ωB97X-D3(BJ) predicts that the gas-phase protolysis TaH2Cp2Cl + HCl → TaHCp2Cl2 + H2 has a distance between the newly bonded Ta and Cl atoms in the first product of 2.49 Å, a Ta–Cl Mayer bond order in the first product (new bond) of 0.87, a Ta Hirshfeld charge (first product) of 0.43 e, a length of the hydrogen–hydrogen bond formed in the second reaction product of 0.76 Å and a MBO(H–H) for the new bond in product 2 of 1.00.